SiO2 with the LAU topology at 385 K and 3 bar, 20% Xe, balance Kr, regeneration at 0.02 bar; the DFT code (rVV10); uptake difference q_ads − q_des 1.16 mmol/g